Calculated properties

[GGA-PBEsol] ordered In₀.₅Ga₀.₅P (space group #156), Mg at the In position (site 1 of 2), 1 in 8 (remark: doubtful): energy of substitution = 0.10 eV
[GGA-PBEsol] IrMoO₅ (space group #38), neutral Ir vacancy, under +1.2% of biaxial strain in the (001) plane (on the ordered crystal's own axes), 28-atom cell, from the pure elements: ΔEf = 2.09 eV
[GGA-PBEsol] WO3 (space group P4/nmm), neutral W vacancy, 32-atom cell (remark: doubtful: the cell isn't fully relaxed): total spin magnetic moment of the cell = 4.171 μB, largest local magnetic moment (spin contribution) = 1.976 μB
[LDA] TaNi2, (110) film, about 11 Å thick: DOS near EF (about ±0.2 eV) = 0.583 states/eV per atom
[HSEsol] CuYOS (space group R3m), (11-20) surface, 11.4 Å film: calculated bandgap energy = 2.59 eV
[LDA] RuNiSi₄(100) surface (space group #12), 18.8 Å film: vacuum work function = 5.11 eV
[GGA-PBEsol] TiCoSi(010) surface (space group #62), 3.7 Å film: vacuum work function = 4.49 eV
[LDA] Ga4Al4P7As (space group P3m1), Ge substituting for P (site 3 of 7), 14.3% Ge (remark: doubtful): total spin magnetic moment of the cell = 0.305 μB, largest local magnetic moment (spin contribution) = 0.163 μB